Simulation summary

Formula; Case; Method; Remark; Stable charge state at the VBM of amorphous In₂O₃ [e]; q at EF = E_CBM of amorphous In₂O₃ [e]
V_O–La complex (2 La in place of 2 Hf adjacent to the vacancy) near the HfO₂/In₂O₃ interface (both amorphous); 5.4 Å into the a-HfO₂ from interface 1; HSE06 hybrid DFT; "one site in one model; shallow levels aren't counted"; 2; 0.00